Crystal  Space group  System  Functional  Strain normal to the (001) plane [%]
ordered AlAs0.4Sb0.6  I-4m2  under biaxial strain of -1% in the (001) plane  r2SCAN meta-GGA  0.945
ordered Sc0.5Ga0.25Al0.25N  I-4  under biaxial strain of +1.6% in the (001) plane  r2SCAN meta-GGA  -2.649
anti-ThCr2Si2-type La2BiO2  -  under biaxial strain of +1.6% in the (001) plane  r2SCAN meta-GGA  -1.238
AuPt2Zn  I-4m2  under biaxial strain of -1% in the (001) plane  r2SCAN meta-GGA  1.534
Zn3SSe2  I-4m2  +0.8% biaxial strain in the (001) plane  r2SCAN meta-GGA  -0.965
CeSnO4  P4/mmm  -4.5% biaxial strain in the (001) plane  HSE06 hybrid DFT  2.314
Ga2SbS4  I4/m  under biaxial strain of +0.8% in the (001) plane  r2SCAN meta-GGA  -0.119
MgZnO2  P-4m2  -2% biaxial strain in the (001) plane  r2SCAN meta-GGA  2.803